Calculated properties

CuPtZr4(110) (P4/mmm), 4.6 Å slab; MACE-MPA-0 (machine-learned potential); surface formation energy: 1.5 J m⁻²
Er2Mg(001) (I4/mmm), 13.2 Å slab; DFT-PBEsol (remark: doubtful); surface formation energy: 0.9 J m⁻²
Al4LaNb2(100) (I4/mmm), 10.5 Å slab; DFT-r2SCAN; surface formation energy: 1.6 J m⁻²
Sc6Ru5Sn (Immm), (001) surface, 13.5 Å film; HSEsol (remark: doubtful: it includes the strain energy of another functional's geometry); surface formation energy: 2.5 J m⁻²
In2AlP3 (Cmc21), (110) surface, 8.0 Å film; DFT-HSE06; surface formation energy: 0.7 J m⁻²
VIr3 (Pm-3m), (311) surface, 6.9 Å film; HSE12s (remark: doubtful: it includes the strain energy of another functional's geometry); surface formation energy: 3.7 J m⁻²
TiW3 (Fm-3m), (110) surface, 11.1 Å film; PET-OMAD-S (machine-learned potential); surface formation energy: 3.0 J m⁻²
C5MoTa2Zr2(010) (Imm2), 9.0 Å slab; PET-OMat-S (machine-learned potential); surface formation energy: 1.2 J m⁻²
InNiY2(110) (P4/mmm), 7.2 Å slab; DFT (LDA) (remark: doubtful: it includes the strain energy of another functional's geometry); surface formation energy: 1.2 J m⁻²
AgInS2 (Pmn21), (100) surface, 10.3 Å film; r²SCAN+D4; surface formation energy: 0.4 J m⁻²
BiFrPb(010) (Imm2), 10.8 Å slab; DFT-PBEsol; surface formation energy: 0.2 J m⁻²
AgZn4(110) (Immm), 9.2 Å slab; PET-MAD-S 1.6 (machine-learned potential) (remark: doubtful: the cells may differ in a second way, such as a distortion that only some of them made, so their differences needn't come from the stated change); surface formation energy: 0.6 J m⁻²
AlIn8(100) (I4/mmm), 5.1 Å slab; DFT-r2SCAN; surface formation energy: 0.5 J m⁻²
BaCu2Ni(11-20) (R-3m), 4.2 Å slab; vdW-DF3-opt1 (remark: doubtful: it includes the strain energy of another functional's geometry); surface formation energy: 1.1 J m⁻²
CoFePd4(110) (P4/mmm), 7.6 Å slab; DFT-r2SCAN; surface formation energy: 1.8 J m⁻²
Sb3Se2Te2(001) (C2/m), 14.3 Å slab; DFT-HSE06 (remark: doubtful: it includes the strain energy of another functional's geometry); surface formation energy: 0.1 J m⁻²
Co3Ni2Pd(101) (P4/mmm), 9.8 Å slab; DFT-PBEsol; surface formation energy: 2.5 J m⁻²
AsCsZn(11-20) (P-6m2), 8.4 Å slab; vdW-DF3-opt1 (remark: doubtful: it includes the strain energy of another functional's geometry); surface formation energy: 0.4 J m⁻²
Ag2Au3(110) (I4/mmm), 8.1 Å slab; r²SCAN+SOC (remark: doubtful: it includes the strain energy of another functional's geometry); surface formation energy: 1.1 J m⁻²
CoSbSc4(110) (C2/c), 12.8 Å slab; PET-OMat-S+D3(BJ) (machine-learned potential); surface formation energy: 1.2 J m⁻²
LiO2RbZn(110) (C2/m), 12.7 Å slab; r²SCAN+D4; surface formation energy: 1.0 J m⁻²
HRbS(11-20) (R3m), 10.3 Å slab; HSE12s (remark: doubtful: it includes the strain energy of another functional's geometry); surface formation energy: 0.2 J m⁻²
B4Co2Ta(010) (Immm), 7.8 Å slab; PET-OMat-S (machine-learned potential); surface formation energy: 3.1 J m⁻²
Cu3Pd(100) (I4/mmm), 5.5 Å slab; DFT-HSE06 (remark: doubtful: it includes the strain energy of another functional's geometry); surface formation energy: 1.4 J m⁻²